Computed values

At the scalar-relativistic PBE0 level, the fluorine–cesium neutral-atom pair in isolation (lowest electronic state found, relative to the separate atoms) (remark: not checked against measurements) shows a two-body interaction energy at 1.1 Å separation of 45.73 eV, a two-body interaction energy at 1.2 Å separation of 26.94 eV, a two-body interaction energy at 1.3 Å separation of 15.51 eV, a two-body interaction energy at 1.4 Å separation of 8.392 eV, a two-body interaction energy at 1.5 Å separation of 3.786 eV and a two-body interaction energy at 1.6 Å separation of 0.695 eV. According to scalar-relativistic CCSD(T), an isolated pair of neutral Si and Y atoms (lowest electronic state found, relative to the separate atoms) (remark: not checked against measurements) has a two-body interaction energy at 1.2 Å separation of 49.63 eV, a two-body interaction energy at 1.3 Å separation of 32.27 eV, a two-body interaction energy at 1.4 Å separation of 20.93 eV, a two-body interaction energy at 1.8 Å separation of 2.782 eV, a two-body interaction energy at 2 Å separation of -0.030 eV and a two-body interaction energy at 2.2 Å separation of -1.229 eV. At the scalar-relativistic Hartree-Fock level, the bromine–rubidium neutral-atom pair in isolation (lowest electronic state found, relative to the separate atoms) (remark: not checked against measurements) shows a two-body interaction energy at 1.3 Å separation of 60.83 eV, a two-body interaction energy at 1.4 Å separation of 43.52 eV, a two-body interaction energy at 1.5 Å separation of 31.51 eV, a two-body interaction energy at 1.6 Å separation of 22.97 eV, a two-body interaction energy at 1.8 Å separation of 11.58 eV and a two-body interaction energy at 2 Å separation of 4.633 eV. According to scalar-relativistic MP2, the potassium–copper neutral-atom pair in isolation (lowest electronic state found, relative to the separate atoms) (remark: not checked against measurements) has a two-body interaction energy at 0.2 Å separation of 10322.1 eV, a two-body interaction energy at 0.25 Å separation of 6363.6 eV, a two-body interaction energy at 0.3 Å separation of 4087.2 eV, a two-body interaction energy at 0.35 Å separation of 2751.8 eV, a two-body interaction energy at 0.4 Å separation of 1940.7 eV and a two-body interaction energy at 0.45 Å separation of 1419.9 eV.